Simulation summary

| compound | symmetry | system | functional | remark | result |
|---|---|---|---|---|---|
| MgYAl4 | P-3m1, trigonal | - | HISS+SOC | - | N(E) within ~0.4 eV of EF 0.372 states/eV per atom |
| V3B2 | P4/mbm, tetragonal | Pb replacing vanadium (6-fold site), 1 in 18 | r2SCAN | - | N(E) within ~0.4 eV of EF 0.402 states/eV per atom |
| Ta5Nb2MoC8 | C2/m, monoclinic | Sc replacing Ta (site 1 of 4), 1 in 10 | r2SCAN+D3(BJ) | - | N(E) within ~0.4 eV of EF 0.310 states/eV per atom |
| orthorhombic SrCuO2 | - | - | LDA | - | N(E) within ~0.4 eV of EF 0.178 states/eV per atom |
| Pd6AuSn12 | R-3, rhombohedral | neutral missing Sn atom (4-fold site), 38-atom cell | HSE06 | - | N(E) within ~0.4 eV of EF 0.380 states/eV per atom |
| As3Se2 | R-3m, rhombohedral | P replacing As (3-fold site), 1 in 21 | HSE06+D3(BJ) | - | N(E) within ~0.4 eV of EF 0.331 states/eV per atom |
| MnAu4Al2 | I4/mmm, tetragonal | neutral missing Mn atom, 28-atom cell | HSE06 | - | N(E) within ~0.4 eV of EF 0.319 states/eV per atom; spin polarisation of the electronic states near the Fermi level -0.37 %; maximum site-projected spin moment 4.364 Bohr magnetons |
| NbWMo2Te8 | P-6m2, hexagonal | I replacing Te (site 4 of 4), 1 in 32 | optB88-vdW | doubtful: the cells may differ in a second way, such as a distortion that only some of them made, so their differences needn't come from the stated change | N(E) within ~0.4 eV of EF 0.359 states/eV per atom |
| Ba2CuGa3Ge4 | C222, orthorhombic | In replacing Ga (4-fold site), 1 in 9 | PBEsol | - | N(E) within ~0.4 eV of EF 0.308 states/eV per atom |
| V12Al3Ge | Pmmm, orthorhombic | - | r2SCAN+D3(BJ)-ATM | - | N(E) within ~0.4 eV of EF 1.277 states/eV per atom |
| ditungsten boride | I4/mcm, tetragonal | Ni replacing W, 1 in 16 | OFR2 | - | N(E) within ~0.4 eV of EF 0.479 states/eV per atom |
| Sr2PdGa10 | I4/mmm | Ba substituting for Sr, 1 in 4 | HSE12 | - | N(E) within ~0.4 eV of EF 0.214 states/eV per atom |